Calculated properties

| Crystal | Space group | System | Functional | Remark | Result |
|---|---|---|---|---|---|
| B₃PSb₂ | P3m1, trigonal | - | PBEsol | - | atomic volume 15.7 Å³ per atom |
| HgZn₃Se₂Te₂ | Pmm2, orthorhombic | ε_[100] = +1%, uniaxial | PBE0@PBE | - | calculated lowest direct band-gap energy E_dir 1.948 eV |
| MoVS₂Te₂ | P3m1, trigonal | ε_[1-100] = -1.5%, uniaxial | PBE+D3(BJ) | - | magnetic moment 0.12 μ_B/atom |
| Ge₂VSbTe₅ | P3m1, trigonal | -0.8% (0001) biaxial strain | r²SCAN | - | magnetic moment 0.24 μ_B/atom |
| Gd₂CoTiO₆ | Fm-3m, cubic | - | HSE06 | doubtful: the run may have ended in a false, metastable or unconverged electronic or spin state | largest on-site spin moment 6.982 Bohr magnetons |
| cubic perovskite SnTiO₃ | - | - | PBEsol | doubtful | electron effective mass m* 0.63 m_e |
| Mn2FeCo | P4/mmm | -2% uniaxial strain along [001] | revPBE | - | atomic volume 11.7 Å³ per atom |
| CrHfCN | Cm | - | revTPSS | doubtful: it includes the strain energy of another functional's geometry | formation energy per atom -0.86 eV/atom |
| LaScO₃ | P3m1, trigonal | - | MACE-MPA-0 (machine-learned potential) | doubtful: the cell is unstable against strain in DFT | elastic modulus C11 152.1 GPa; elastic modulus C12 132.8 GPa; elastic modulus C13 62.09 GPa; elastic modulus C33 117.6 GPa; elastic modulus C44 45.22 GPa |
| Bi₄S₃Te₃ | R3m, rhombohedral | ε_[1-100] = +1%, uniaxial | PET-MAD-S 1.6+D3(BJ) (machine-learned potential) | - | E_strained − E_unstrained 0.541 meV atom⁻¹; σ (uniaxial, tension positive) 0.580 GPa |
| In₂AlGaSe₆ | R3, rhombohedral | - | PBE | - | formation energy per atom -0.51 eV/atom |
| 2H-SiGe | - | +1% (0001) biaxial strain | PBEsol | - | atomic volume 21.6 Å³ per atom |